Computed values

crystal  system  method  remark  Bader net atomic charge (NAC) of Cu [e]  Σq_Bader over the ligands [e]  outward shift of the Cu atom [Å]  smallest bond length linking the copper atom to the surface [Å]  remaining back-bond count of the Cu atom to the surface
CuCl₂(001) surface  top Cu atom (originally bonded to 4 Cl) carrying 1 PEt3, simulation cell with a 1.67 nm² cross-section parallel to the surface  r2SCAN+rVV10  a lower magnetic state may exist; a state may be metastable  0.83  0.48  1.54  2.29  4